crystal  space group  method  formation energy from the elements [eV/atom]
La12OCl34  P-1, no. 2  r2SCAN  -2.81
Ga2Yb3As2S2  R-3m, no. 166  r2SCAN  -1.51
Mo2Nb3IrTe8  P1, no. 1  r2SCAN+rVV10  -0.41
MgGeP2  Pca21, no. 29  r2SCAN  -0.40
Mg3Zr4N7  C2/m  r2SCAN  -1.66
RuZrTe  F-43m, no. 216  r2SCAN+rVV10  -0.83
Zr3N2F6  P-62m, no. 189  HSE06  -3.14
CsSc3Te5  C2/m  r2SCAN+rVV10  -1.48
TaAlAgLaO6  P4/nmm, no. 129  r2SCAN  -2.94
WAg2S4  I-42m, no. 121  r2SCAN  -0.38
In3O2(OH)4F  P21/m  HSE06+D3  -1.54
ordered Hg0.25Cd0.25Zn0.5Te  I-4, no. 82  r2SCAN+rVV10  -0.43